Computed values

Ca₃Cu₃Ga₆Sn₂Si in C2, monoclinic by PET-OMAD-S (machine-learned potential) (remark: doubtful: the cell and its end members may not have kept one structure) => ΔH_mix relative to CaCuGa₂Si (Imm2) and CaCuGa₂Sn (Imm2) 1.258 meV/atom